Calculated properties

rhombohedral Bi3SbS2Te4 in R3m, #160
functional: r2SCAN+D3(BJ)
E_f: -0.28 eV atom⁻¹

monoclinic C2H6N4Se2 in P21/c, #14
functional: r²SCAN
hole effective mass mh* harmonically averaged over directions: 1.419 m_0

rhombohedral AuSbO2 in R-3m, #166, -3% equibiaxial strain in (0001), other strain components zero
functional: r²SCAN
computed energy gap: 0.00 eV

B4 magnesium selenide, under uniaxial strain of -2.25% in the [11-20] direction
functional: r²SCAN
average volume per atom: 26.0 Å³ per atom

hexagonal Ni3Sn
functional: PBEsol+DMFT
largest persistent d-electron local moment in the paramagnet: 0.091 μ_B
maximum instantaneous local moment of a d shell: 0.985 μ_B
mass enhancement m*/m: 1.513

trigonal WMo2S2Se4 in P3m1, #156
functional: r2SCAN+D3(BJ)
average volume per atom: 20.2 Å³ per atom

monoclinic dibismuth tritelluride in C2/m, #12
functional: N12-SX
computed lowest direct band-gap energy E_dir: 1.092 eV
expt.: Bi2Te3 (R-3m): smallest direct gap 0.18 eV

tetragonal Ta2MoGa2 in P4/mbm, #127
functional: WC
electronic density of states near the Fermi level (within about 0.2 eV): 0.296 states/eV per atom

orthorhombic Co8InSiAl6 in Fmmm, #69, ferromagnetic (010) sheets with alternating magnetization
functional: r²SCAN
remark: doubtful: it includes the strain energy of another functional's geometry
energy difference ΔE relative to the calculation started from ferromagnetic (FM) order: -6.03 meV per Co atom

La6Sb3PSe2 in C2/m
functional: MACE-MPA-0 (machine-learned potential)
softest optical mode frequency at q = 0 (negative if unstable): 51.21 cm⁻¹

orthorhombic VNi5 in Cmmm, #65
functional: SevenNet-0 (machine-learned potential)
G_Hill: 63.79 GPa
VRH Young's modulus: 172.5 GPa
Voigt-Reuss-Hill Poisson ratio ν_VRH: 0.352
polycrystalline longitudinal elastic wave velocity vl: 5.671 km/s
polycrystalline shear wave velocity: 2.709 km/s
Debye temperature (elastic): 408.3 K

tetragonal Fe5PtCoNi3 in P4mm, #99, ε_biax = +1.6% in the (001) plane
functional: GGA-PBEsol
(001) out-of-plane strain: -2.115 %